Computed values

Crystal	Space group	Case	Method	Result
KTeOF3	P21	V substituting for Te, 1 in 4	rev-vdW-DF2	computed largest gap near E_F 3.003 eV; computed ε(lowest unoccupied) − ε(highest occupied) 1.276 eV
Cs2NiCl5	I4mm, #107	point defect Vac_Cs^{0}, cell size N_atoms = 32	Hartree-Fock	total spin moment per cell 3 μ_B; max. atomic spin moment m_s 1.815 μ_B
Rb4ZrTiSb4	I222	-	HSE06	computed band gap 0.74 eV
Cu2CdGeS3Te(010)	Cm, #8	11.9 Å thick film	r²SCAN	EA 4.44 eV